First-principles data

With HSE, we obtain for silicon on the antimony site in CsSb(PO$_4$)$_2$ in P$\bar{3}$, no. 147 (remark: further charges may be stable) a (0/1-) level relative to the valence band maximum of 1.16 eV and a (0/1-) level's depth below the conduction band minimum of 4.08 eV.